DFT (PBEsol) gives wolframite-type gallium orthotantalate a Voigt–Reuss–Hill shear modulus of 89.15 GPa, a Young's modulus (Voigt–Reuss–Hill average) of 234.6 GPa, a VRH Poisson's ratio of 0.316, a longitudinal wave speed c_L in a polycrystal of 6.350 km/s and a S-wave velocity of the polycrystalline material of 3.295 km/s.
DFT (PBEsol) predicts that In2AlGaS4 in C2 has a heat of formation of -0.67 eV per atom.
optB86b-vdW predicts that Sb substituting for Y in YB6 in Pm-3m (1 in 8) (remark: doubtful: it includes the strain energy of another functional's geometry) has a substitution energy of 6.52 eV.
DFT (r2SCAN) predicts that Sc6MoAs2 in P-62m, hexagonal has a N(E) within ~0.2 eV of E_F of 0.578 states/eV per atom.